isolated neutral Br–Rb atom pair, lowest state found, referenced to the free atoms by scalar-relativistic r²SCAN (remark: not checked against measurements) → E_int at R = 0.7 Å 650.7 eV, E_int at R = 0.8 Å 401.8 eV, E_int at R = 0.9 Å 262.6 eV, E_int at R = 1 Å 177.0 eV, E_int at R = 1.1 Å 120.5 eV, E_int at R = 1.2 Å 82.65 eV
gas-phase dissociation ZrCl2(NEtMe)⁻ → ZrCl2 + NEtMe⁻ by ωB97M-V//ωB97X-D3(BJ) (remark: not checked against measurements) → reaction energy for dissociation at 0 K 4.33 eV
amorphous In-Ga-Zn oxide (In:Ga:Zn = 4:1:1), O atom (bonded to 3 In and 1 Ga; 2.41 Å from the defect) at an O vacancy (charge 0; the missing O was bonded to 2 In and 1 Ga; nearest metals In at 1.6 Å, In at 1.8 Å, Ga at 2.8 Å, In at 3.2 Å and In at 3.9 Å) by DFT (r2SCAN) (remark: such values missed their lab check; a learned potential made the glass; includes a lasting rearrangement of the glass) → electric quadrupole coupling constant C_Q of the O-17 nucleus 3.44 MHz, quadrupolar asymmetry parameter η_Q 0.21
zinc-blende aluminum phosphide [F-43m], substitutional O on the P site, 1E20 defects/cm3 of charge +1, O relaxes away from the ideal site, phonon scattering by carriers not included by PBEsol (partly with r²SCAN force constants) + T-matrix and Boltzmann transport (remark: the same calculation in r2SCAN missed its lab check on dopants that give free carriers) → κ_lat at room temperature with the defects modeled as pure mass disorder 76.6 W m-1 K-1